Calculated properties

- La on the Hf sublattice at the 180° domain boundary on (010) in polar orthorhombic Hf$_{0.5}$Zr$_{0.5}$O$_{2}$ (Pca2_1, No. 29), tetragonal pattern preserved, polar layers aligned, layered cation order alternating along c, ε = -2% biaxial ⊥ polar axis, q = -1, site (0, 0, 0) in the non-polar parent cell, 53 Å² of wall per defect: PBEsol on r2SCAN+rVV10 geometries (remark: not checked against measurements; uncorrected for its images' field, which can attract the wall) magnitude of ΔE between the domains on either side of the wall 0.005 eV